NbWReS6, sheet, -0.5% uniaxial strain in its plane, at right angles to a shortest lattice vector | LDA | conduction band minimum below the vacuum level: 4.71 eV
WMo2S4TeSe, free-standing 2D crystal, in-plane εxx = εyy = +1.5% | PBE0@PBE (remark: doubtful) | conduction band minimum below the vacuum level: 3.13 eV
sodium bismuth chloride (NaBiCl4), free-standing 2D crystal, in-plane εxx = εyy = +4% | LAK | conduction band minimum below the vacuum level: 4.65 eV
molybdenum oxide (MoO3), free-standing 2D crystal, in-plane εxx = εyy = +2% | HSE06@PBE | conduction band minimum below the vacuum level: 5.94 eV
ZrSnSSe3, free-standing 2D crystal | PBE (remark: doubtful) | conduction band minimum below the vacuum level: 5.87 eV
GeSb2Se2Te2, free-standing 2D crystal, +0.75% uniaxial strain along the shortest lattice vector | LAK (remark: doubtful) | conduction band minimum below the vacuum level: 4.93 eV
WMoS4, sheet, +0.5% biaxial strain in its plane | PBE | conduction band minimum below the vacuum level: 4.22 eV
GeSSe, free-standing 2D crystal | HSEsol (remark: doubtful) | conduction band minimum below the vacuum level: 5.67 eV